Crystal & Space group & Case & Functional & DOS within ~0.2 eV of E_F [states/eV per atom] \\
\hline
BaPt4Si4(100) surface & I4/m, No. 87 & 8.4 Å thick film & hybrid DFT (HSE06) & 0.276 \\